When Lu$_2$NbO$_6$H in P1 is calculated with r2SCAN, the volumetric mass density is 8.02 g/cc, the decomposition energy (negative if stable) is 32 meV atom⁻¹ and the cohesive energy of the solid is 6.61 eV per atom.

We ran r²SCAN+U on AgF₃Mn in Pm3̄m and found that its volumetric mass density is 5.21 g/cc and its decomposition energy (negative if stable) is 99 meV atom⁻¹.

We ran r2SCAN on VAlLa$_2$O$_6$ in P2$_1$/c and found that its volumetric mass density is 6.54 g/cc, its decomposition energy (negative if stable) is 9 meV atom⁻¹ and its cohesive energy of the solid is 6.76 eV per atom.

As measured, Fe2BaO4 (hexagonal, P63/mmc) has a density of 4.78 g/cm³ (298 K, X-ray). When Fe$_2$BaO$_4$ in I-4 is calculated with r²SCAN+U, the volumetric mass density is 4.29 g/cc.

When AuAgF$_6$ in R-3m is calculated with r2SCAN, the volumetric mass density is 6.61 g/cc, the decomposition energy (negative if stable) is 48 meV atom⁻¹ and the cohesive energy of the solid is 2.59 eV per atom.

As measured, As2O5 (P212121) has a cohesive energy of 4.0329 eV per atom (0 K). As measured, As2O5 (phase not stated) has a density of 4.32 g/cm³ (described as amorphous powder). When As$_2$O$_5$ in C2/c is calculated with r2SCAN, the volumetric mass density is 4.79 g/cc, the decomposition energy (negative if stable) is 80 meV atom⁻¹ and the cohesive energy of the solid is 3.98 eV per atom.

When V(OH)Cl·2H$_2$O in Cm is calculated with r²SCAN+rVV10, the volumetric mass density is 2.45 g/cc and the cohesive energy of the solid is 3.91 eV per atom.

As measured, BaTaS3 (P63/mmc) has a density of 5.8 g/cm³ (hexagonal, BaVS3 type). When BaTaS3 in P63/mmc is calculated with r²SCAN+rVV10, the volumetric mass density is 5.94 g/cc, the cohesive energy of the solid is 5.74 eV per atom and the Fermi-level density of states is 0.22 per eV per atom.